Computed values

| crystal | system | theory | remark | O 1s binding energy (referenced to the vacuum level of the adsorbate-free surface, calibrated to one measured line) [eV] | O 1s binding energy shift relative to the substrate peak [eV] |
|---|---|---|---|---|---|
| SiO<sub>2</sub>(101) (α-cristobalite, single SiOH: 4.9 nm⁻²) | surface O atom (bonded to Si, and to Si of the adsorbate; 0.1 Å above the adsorbate-free surface's top heavy atom) beside the adsorbed product of the step O-Si(SiCl3)Cl2* + H → O-Si(SiCl3)Cl* + HCl (earlier: Si2Cl6 binds at O-H and loses Cl as HCl; SiCl3 = trichlorosilyl), adsorbed at an areal density of 0.61/nm² | PBEsol ΔSCF on r2SCAN+rVV10 geometries | its lab check passed, but had no case like this; the product may have lower forms | 537.93 | -0.02 |